Calculated properties

compound	symmetry	system	functional	remark	result
Cl-decorated N vacancy close to the interface of Si$_2$N$_2$O on Si(001)	-	0.2 Å into the Si from interface 1	DFT-HSE06	one site in one model; this method missed its lab check	(+2/+1) charge transition level above the Si VBM 0.26 eV; (+1/0) charge transition level above the Si VBM 0.71 eV
Sn–O bond cleavage in Sn(CH$_3$)$_2$(OH)-OSn(OH)$_2$CH$_3$ (tin-oxo photoresist cluster model) by HCl in aqueous solution	-	3 further explicit waters, etchant at 1 mol/L, its parts already together, a path on which the metal first binds the new group	ωB97M-V/SMD//B3LYP-D4	this method missed its lab check; the vibrations don't confirm a saddle; includes the metal's uptake of water; the metal may hold too few waters; forms with a further bridge, which can be much lower, were left out	Gibbs energy of activation Δ‡G for TS1 measured from the isolated reactants (formation of the Sn-Cl bond, 25 °C) -31.2 kJ/mol
the reaction Al(C2H5)3* + ZrF4* → Al(C2H5)3F* + ZrF3* on Al-terminated D023-ZrAl3(110)	-	-	harmonic transition-state theory on r2SCAN+rVV10//rev-vdW-DF2	the same calculation in rev-vdW-DF2 missed its lab check on barriers; the barrier may be too low, as DFT didn't follow the whole path	log10 of the forward rate constant in s⁻¹ at 200 °C, per site at unit coverages -3.7; log10 of the forward rate constant in s⁻¹ at 300 °C, per site at unit coverages -0.4; log10 of the forward rate constant in s⁻¹ at 400 °C, per site at unit coverages 1.8; lg(k$_{rev}$/s⁻¹) at 300 °C, site-normalised, unit coverages 5.2
amorphous In-Zn oxide (In:Zn = 1:2)	-	O atom (bonded to 2 In and 2 Zn; 3.80 Å from the defect) at interstitial H (charge -1; as a hydroxyl; nearest metals Zn at 2.2 Å, Zn at 2.4 Å, Zn at 2.5 Å, In at 2.7 Å and In at 2.7 Å)	DFT-r2SCAN	such values missed their lab check; a learned potential made the glass; metals trap two of the electrons, and in HSE06 such forms are almost never as stable as charge +1; includes a lasting rearrangement of the glass	¹⁷O quadrupolar coupling constant C_Q 1.39 MHz; EFG asymmetry parameter η 0.32
wurtzite beryllium oxide	#186	vacancy on the O sublattice, net spin 0 μB at charge -2 and 1 μB at charge -3	DD-r2SCAN	a lower electronic state was found; one charge is never the lowest (negative U); such values missed their lab check	Franck–Condon shift d$_{FC}$ in charge state -2, from the geometry of charge state -3 2.33 eV; Franck–Condon shift d$_{FC}$ in charge state -3, from the geometry of charge state -2 1.50 eV
gaseous GaHCl2	-	name: dichlorohydridogallium	binary-encounter-Bethe (BEB) theory on G0W0 levels//ωB97X-D3(BJ)	this method missed its lab check	maximum total electron ionization cross section σ$_{max}$ 9.80 Å²
GeS$_2$ (amorphous)	-	one HCl molecule, at one cell's bottleneck, centred 2.37 Å from the nearest atom of the undisturbed glass, closest contact H to S 2.01 Å	r2SCAN+rVV10	not checked against measurements; a learned potential made the glass; for the intact gas, which may also react with the glass	activation energy of permeability (peak of the lowest-barrier path across the glass, gas-phase reference) 0.33 eV; diffusion barrier (highest point on the lowest-barrier path through the glass, relative to the lowest-energy site) 0.69 eV; ΔE$_{ZPE}$ for the barrier to permeation 0.04 eV
amorphous SiO2 with 1.4 free OH per nm²	-	etch step (*O)3Si(OH) + HF(g) → (*O)2SiF(OH) + *OH (HF breaking the Si-O back bond), at the Si that starts bonded to O at 1.62, O at 1.63, O at 1.65 and O at 1.66 Å, whose 1.66 Å bond breaks, 1.45 nm² cell	RPBE//r2SCAN+rVV10	not checked against measurements; one patch of a glass that a learned potential made; one site of one small amorphous model; the surface is metastable, as it has a lower form	initial-state adsorption energy E$_{ad}$ (negative for binding) -0.16 eV
MgZnO$_2$	#26	Ca replacing Mg, an ordered alloy	DD-RSH-CAM	-	0–0 transition energy for electron capture starting from charge state +1 4.50 eV; relaxation energy for electron capture in charge state +1 1.21 eV; avg. phonon energy (e⁻ capture at q = +1) 49 meV; S (Huang–Rhys, lower bound) for e⁻ capture at q = +1 24.5; classical nonradiative multiphonon (NMP) barrier for electron capture in charge state +1 2.25 eV; E$_{em}$ (radiative e⁻ capture, initial charge +1) 3.29 eV
beta-Ga2O3	C2/m	C on O's site next to S on O's site, charge 0, on the O site with 3 Ga at 1.84 to 1.94 Å, atom: S with 1 C at 1.78 Å and 3 Ga at 2.23 to 2.29 Å, part of the defect	r2SCAN ΔSCF	such values missed their lab check, which had only other elements	S 2p core-level binding energy shift relative to substitutional S on the O site in charge state 0 1.87 eV; S 2p initial-state CLS vs. S_O (q = 0) 1.87 eV; final-state contribution to the S 2p core-level shift relative to S on the O site in charge state 0 0.00 eV
bare monoclinic ZrO2(001)	-	ordered monolayer of the thiol C10H5F17S (R-SH → RS* + H*, R = 1H,1H,2H,2H-perfluorodecyl, H* on a surface anion), 2.48 molecules per nm², 2 per cell	optB88-vdW on rev-vdW-DF2 geometries	not checked against measurements; the surface may rebuild to a lower form; includes a rearrangement of the surface	energy of reaction per attached molecule starting from the unfunctionalised substrate and the gas (negative if downhill) -2.70 eV
GaN (gallium nitride)	-	O–vacancy defect pair (O$_\text{N}$–V$_\text{N}$), charge +1, spin 1/2, about Cs symmetry, nucleus: Ga with 3 N at 1.94 to 1.97 Å, 3.12 Å from the atom with the most spin, mean of 2 alike	PBEsol on HSE06 geometries	-	nuclear quadrupole coupling constant (NQCC) of gallium-69 35.6 MHz; integrated spin magnetization in the atom's Voronoi volume 0.133 electrons
bare GaAs (001) slab with a c(4×4)β surface reconstruction	-	reaction NH3(g) → NH2* + H* (dissociative adsorption) at the two atoms of one dimer (bare As and bare As), the dimer is the middle one of its block, 1.28 nm² cell	transition-state theory on r2SCAN+rVV10	this method missed its lab check on barriers	base-10 logarithm of the per-site rate (s⁻¹, per free site) of barrier crossing from the gas at 1 Torr and 400 °C -12.1; base-10 logarithm of the per-site rate (s⁻¹, per free site) of barrier crossing from the gas at 1 Torr and 550 °C -9.4; base-10 logarithm of the per-site rate (s⁻¹, per free site) of barrier crossing from the gas at 1 Torr and 700 °C -7.4; log10(k/s⁻¹) from the adsorbed state at 400 °C -5.4; log10(k/s⁻¹) from the adsorbed state at 550 °C -2.4; log10(k/s⁻¹) from the adsorbed state at 700 °C -0.3
β-Si3N4	P63/m	C on N's site next to Ge on Si's site, in its lowest form at each charge	DFT-r2SCAN	the supercell may bias an open shell's anisotropy; not checked against measurements	lowest eigenvalue of the elastic dipole tensor in charge state 0 (positive for lattice expansion) 7.4 eV; intermediate eigenvalue of the elastic dipole tensor in charge state 0 (positive for lattice expansion) 14.2 eV; maximum eigenvalue of the elastic dipole tensor P$_{ij}$ for q = 0 (positive = expansive) 15.6 eV
the reaction IrCl* → Ir* + Cl* on Al/Ir-terminated IrAl(110) precovered with 3.9 I per nm²	-	1.02 nm² cell	RPBE//rev-vdW-DF2	-	reaction barrier measured from the adsorbed reactant 0.55 eV; reverse activation energy relative to the separately adsorbed products 0.26 eV; transition-state destabilization relative to the clean surface, both energies referenced to the gas (positive = less stable) 0.47 eV
amorphous gallium-zinc oxide (1:2 Ga:Zn)	-	H atom (neighbours Zn at 1.56 Å (which has 3 O); nearest O at 2.56 and 2.58 Å) at an O vacancy holding one H (charge -1; as H on metal; the missing O was bonded to 1 Ga and 2 Zn; nearest metals Zn at 1.5 Å, Ga at 1.6 Å, Zn at 1.9 Å, Ga at 3.2 Å and Zn at 3.2 Å)	DFT-r2SCAN	such values missed their lab check, which had only other elements; a learned potential made the glass; metals trap two of the electrons, and in HSE06 such forms are almost never as stable as charge +1	²H quadrupolar coupling constant (C_Q) 0.068 MHz; EFG asymmetry parameter η 0.10
short-circuited metal-insulator-metal stack (metal: Pt(111), insulator: wurtzite Al$_{0.67}$Sc$_{0.33}$N(0001))	-	8 cation planes thick, ordered alloy with zigzag chains of the rarer cation, fcc Pt strained to fit the film, single domain, with 1/3 F added for each outermost cation at its top interface, polarized away from the top interface	TASK on r2SCAN+rVV10 geometries	the same calculation in HSE06 missed its lab check; an interface reacted	electron barrier Φ$_e$ at the interface with negative bound polarization charge 2.58 eV; n-type Schottky barrier with polarisation pointing towards the interface 2.70 eV; hole Schottky barrier height with polarization pointing away from the interface 1.41 eV; φ$_{Bp}$ at the interface where P points from the film into the electrode 1.29 eV
the reaction Rh(cod)(Cp)* → Rh(cyclo[CH2CH2CHCHCH2CHCHCH])(Cp)* + H* on Rh(100)	-	cod: 1,5-cyclooctadiene	optB88-vdW//rev-vdW-DF2	the same calculation in rev-vdW-DF2 missed its lab check	reaction barrier measured from the adsorbed reactant 1.01 eV; transition-state energy referenced to the vapor-phase reactant -0.94 eV
GeSe (amorphous)	-	one N2 molecule, at one cell's lowest site, centred 3.33 Å from the nearest atom of the undisturbed glass, closest contact N to Ge 3.27 Å	r2SCAN+rVV10	not checked against measurements; a learned potential made the glass	E(host + dissolved gas) − E(host) − E(free gas) -0.26 eV; zero-point vibrational energy (ZPVE) correction to the solution energy 0.03 eV
reduced-density amorphous InGaZnO$_4$ (ρ = 5.24 g cm⁻³)	-	O atom (of those within 4 Å) whose 1s level changes most at an O vacancy (charge 0)	LAK ΔSCF on r2SCAN geometries	not checked against measurements; a learned potential made the glass; some sites aren't minima in HSE06; some sites include a lasting rearrangement of the glass	average O 1s chemical shift for oxygen bonded to 1 In, 1 Ga and 1 Zn (8 sites, relative to the mean oxygen binding energy in the defect-free film) -0.37 eV
Al(CH$_3$)$_3$Cl* → Al(CH$_3$)$_2$Cl* + CH$_3$* on W(110)	-	-	harmonic transition-state theory on r2SCAN+rVV10//rev-vdW-DF2	the same calculation in rev-vdW-DF2 missed its lab check on barriers	lg(k$_{rev}$/s⁻¹) at 300 °C, site-normalised, unit coverages 9.5
gaseous GeMe2Br2	-	name: dibromodimethylgermane	binary-encounter-Bethe (BEB) theory on G0W0 levels//ωB97X-D3(BJ)	not checked against measurements	k$_{ion}$ (Maxwellian electrons, k$_{BT}$ = 2 eV) 5.2e-16 m³/s; k$_{ion}$ (Maxwellian electrons, k$_{BT}$ = 3 eV) 4.4e-15 m³/s; k$_{ion}$ (Maxwellian electrons, k$_{BT}$ = 5 eV) 2.8e-14 m³/s; k$_{ion}$ (Maxwellian electrons, k$_{BT}$ = 10 eV) 1.4e-13 m³/s
H-passivated InN(0001)	-	reaction GaCl(g) + H* → GaHCl* (insertion in a surface bond) at a surface In atom, H on three top atoms in four, 1.30 nm² cell	transition-state theory on HSE06-D3(BJ)//r2SCAN+rVV10	not checked against measurements	base-10 logarithm of the per-site rate (s⁻¹, per free site) of barrier crossing from the gas at 1 Torr and 700 °C 4.4; log10(k/s⁻¹) from the adsorbed state at 400 °C 2.6; log10(k/s⁻¹) from the adsorbed state at 550 °C 4.4; log10(k/s⁻¹) from the adsorbed state at 700 °C 5.7
alpha-SnO	P4/nmm	F on O's site next to Na on Sn's site, charge 0, atom: F with 1 Na at 2.22 Å, 3 Sn at 2.33 to 2.39 Å and 4 O at 2.62 to 2.77 Å, part of the defect	PBEsol ΔSCF on r2SCAN geometries	such values missed their lab check, which had only other elements	F 1s core-level binding energy shift relative to substitutional F on the O site in charge state +1 -0.34 eV